First-principles data

crystal; symmetry; system; measured; theory; remark; VBM depth below vacuum [eV]
In2SeS; P63mc; sheet, 2 layers; -; PBE+D3; doubtful; 5.7
GeS₂Se₂Sn; Pm, monoclinic; isolated sheet, 2 layers; -; SCAN; doubtful; 6.5
(100)-oriented ordered Cd₀.₅Hg₀.₅S surface; Pca2₁, orthorhombic; 3.6 Å film; -; r2SCAN+D3(BJ); -; 5.7
ZnSiO3; C2/m; (001) surface, 22.1 Å film; -; WC; -; 7.7
(112̄0)-oriented GaInO₄Zn surface; R3m, rhombohedral; 5.0 Å film; -; PBEsol; -; 5.9
(112̄0)-oriented ordered AlAs₀.₅Sb₀.₅ surface; P3m1, trigonal; 4.2 Å film; -; PBE0@PBE; -; 6.2
SnGe2Se3; P3m1; (11-20) surface, 8.0 Å film; -; HSE06; -; 5.1
Cd2HgTe3; I-4m2; (100) surface, 9.4 Å film; -; r2SCAN+D4; -; 5.4
WSeTe; P63mc; sheet, 3 layers; -; HSE06@PBE; doubtful: the step to a band edge, which was taken from another method's bands, may not hold here; 5.5
BN; P6̄m2, hexagonal; isolated sheet, 4 layers; -; r2SCAN; doubtful; 6.1
(110)-oriented chalcopyrite AgAlTe₂ surface; -; 11.0 Å film; -; PBEsol+D3(BJ); -; 5.2
BiSbTe₃; -; isolated sheet; -; LDA; -; 5.3
S₂Zr; -; v_S⁰ defect in a sheet, under -0.75% of biaxial strain in its plane, 36-atom cell; -; HSE06; -; 5.1
ordered In₀.₅Ga₀.₅Se; Pm, monoclinic; isolated sheet, 1 layer; -; LDA; -; 6.1
(110)-oriented 3C-CSi surface; -; 7.7 Å film, hydrogen-capped; -; LDA; -; 5.3
GeSb2SeTe3; -; sheet, under +1% of biaxial strain in its plane; -; PBEsol; doubtful; 4.7
(100)-oriented As₃Ga₂In surface; Imm2, orthorhombic; 8.1 Å film; -; revPBE+D3(BJ); -; 4.8
4H-SnS2; P63mc; sheet, 2 layers; SnS2 (P-3m1): ionisation energy = 6.44 eV (single crystal, 300 K, slight surface contamination, possible band bending, XPS); LDA; -; 6.8
InS; -; isolated sheet; -; MS2; -; 5.9
Ge5SSe2Te2; R3m; (11-20) surface, 6.0 Å film; -; WC; -; 5.0
(112̄0)-oriented ordered Ga₀.₄Al₀.₆As surface; Cm, monoclinic; 4.0 Å film; -; r2SCAN; -; 5.7
ordered Mo₀.₅W₀.₅Te₂; C2/m, monoclinic; isolated sheet, 2 layers; -; r2SCAN+rVV10; -; 4.9
P₂Pd₃S₈; P3̄m1, trigonal; isolated sheet, 1 layer; -; HSE06@PBE; -; 7.3
Bi₄Sb₂Te₉; -; isolated sheet; -; LDA; -; 5.3